formula; system; functional; remark; solute segregation energy, referenced to a substitutional site in bulk IrAl (negative values favour segregation) [eV]
IrAl (CsCl prototype), Σ5 (310)[001] symmetric tilt GB, Ru on Al site; substituting on the most compressed Al site, one solute atom per 0.85 nm²; r²SCAN; not checked against measurements; -0.04